Task: estimate the r²SCAN+rVV10 result for Lu-doped wurtzite AlN with Lu on 16.7% of cation sites ((0001) growth plane, 0% biaxial strain, disorder represented by a single quasi-random Al40Lu8N48 supercell) (remark: the same calculation in HSE06 missed its lab check).
Answer: calculated band gap Eg (counting any defect levels) 4.15 eV